DFT results

PET-OMAD-S (machine-learned potential) predicts that LuSc3N4 (P4/mmm) (remark: without LO-TO splitting) has a highest phonon wavenumber at q = 0 (without LO–TO splitting) of 614 cm^-1.